Calculated properties

At the r²SCAN+D3(BJ) level, rhombohedral WS2 (R-3m) shows a density of states within about 0.4 eV of the Fermi level of 0.393 states/eV per atom and a highest zone-centre vibration of the computed cell of 386.5 cm⁻¹.
At the TPSS level, cubic Hg3PbS4 (P-43m) shows a formation energy of -0.15 eV per atom.
According to HSE06+D3(BJ), trigonal Ga2SeS (P3m1) (uniaxial strain ε = +0.5% along [1-100]) has a calculated band gap of 1.95 eV.
According to rSCAN, rhombohedral Ta2V3Ni (R-3m) (remark: doubtful: it includes the strain energy of another functional's geometry) has a formation energy of -0.15 eV per atom.